Simulation summary

* product adduct in the gas-phase ligand-exchange reaction of HfF4 with In(CH3)3 to give Hf(CH3)F3 and In(CH3)2F, singlet: ωB97X-D3(BJ) In–F distance (bond formed in the reaction) 2.19 Å, In-F Mayer bond order (bond formed by the reaction) 0.29